Computed values

Crystal & Symmetry & System & Method & Remark & Migration barrier (in all three dimensions) [eV] & Top of the highest hop in which the guest moves (above the lowest guest-vacancy pair) [eV] \\
\hline
OsAl & Pm$\bar{3}$m, no. 221 & vacancy-assisted Pt migration, on Os's site, paired with a vacancy of Os & PBEsol on r²SCAN geometries & not checked against measurements; an upper bound; activation energies built on it missed their lab check & 3.17 & 2.76 \\